{"formula": "orthorhombic chromium monoboride", "case": "tungsten atom occupying a chromium lattice site, 1 out of 12", "xc": "PBEsol", "density of states within about 0.4 eV of the Fermi level [states/eV per atom]": 0.673}
{"formula": "MoNbS2Se2", "sg": "P3m1, No. 156", "case": "arsenic atom occupying a selenium lattice site (next to 3 Mo), 1 out of 8", "xc": "rev-vdW-DF2", "remark": "doubtful", "density of states within about 0.4 eV of the Fermi level [states/eV per atom]": 0.504}
{"formula": "GeSiW (100)", "sg": "I4mm, No. 107", "case": "t_film = 9.8 Å", "xc": "optB86b-vdW", "density of states within about 0.2 eV of the Fermi level [states/eV per atom]": 0.562}
{"formula": "ordered In0.5Ga0.5Se0.5Te0.5", "sg": "P3m1, No. 156", "xc": "PBE+D3(BJ)", "lowest optical phonon at the zone centre (negative if imaginary) [cm⁻¹]": 19.16}
{"formula": "In4AsSb3", "sg": "Amm2", "xc": "PET-OMAD-S (machine-learned potential)", "highest zone-centre vibration of the computed cell [cm⁻¹]": 194.7}
{"formula": "WC-type niobium mononitride (11-20)", "case": "t_film = 8.9 Å", "xc": "PW91", "work function [eV]": 4.11, "measured": "NbN (phase not stated): work function = 3.92 eV"}
{"formula": "ordered AlSb0.25As0.75", "sg": "P-43m, No. 215", "xc": "HSE06", "remark": "doubtful: it includes the strain energy of another functional's geometry", "energy of mixing from AlSb and AlAs in the F-43m structure [meV/atom]": 32.27}
{"formula": "galena (lead(II) sulfide)", "sg": "Fm-3m, No. 225", "case": "(001)-oriented surface, t_film = 12.0 Å", "xc": "PBE", "electron affinity [eV]": 3.16, "measured": "PbS (Fm-3m): electron affinity = 4.6 eV (300 K)"}